Q: What does GGA-PBEsol give for orthorhombic KRbAg2O4 [Amm2] (at 10 GPa)?
A: The volume is 14.7 Å³ per atom.

Q: What does GGA-PBEsol give for GaAl5SbAs5 [P3m1] (-3% biaxial strain in the (0001) plane) (remark: without LO-TO splitting)?
A: The highest-frequency Γ mode without LO–TO splitting is 396 cm^-1.

Task: estimate the GGA-PBEsol result for MgCoGe [P4/nmm] (+1.5% biaxial strain in the (001) plane).
Answer: near-Fermi-level density of states (DOS, window half-width ≈ 0.2 eV) 0.701 states/eV per atom, strain-induced change in total energy 3.635 meV atom⁻¹ and mean in-plane stress σ∥ (positive = tensile) 2.331 GPa

Q: What does r2SCAN meta-GGA give for tetragonal BaSrLaCa3 [I4/mmm]?
A: The ρ is 2.823 g/cm3, the mean distance to the closest neighbouring atom is 3.901 Å, the cell parameter a is 6.338 Å, the c-axis lattice parameter is 28.36 Å, the avg. distance from Sr to its 14 NNs is 4.144 Å and the avg. distance from La to its 14 NNs is 4.143 Å.

Q: What does r2SCAN meta-GGA give for hexagonal AgGeSb [P63mc] (remark: doubtful)?
A: The near-Fermi-level density of states (DOS, window half-width ≈ 0.2 eV) is 0.401 states/eV per atom.

Q: What does r2SCAN meta-GGA give for LaCoGa5 [P4/mmm]?
A: The volume is 18.5 Å³ per atom.

Q: What does vdW-DF give for hexagonal Zr4SnC2Se [P-6m2]?
A: The near-Fermi-level density of states (DOS, window half-width ≈ 0.2 eV) is 0.375 states/eV per atom.

Q: What does r2SCAN meta-GGA give for triclinic Rb3Cr3Se2S4 [P1]?
A: The net spin moment is 0.75 μB per atom.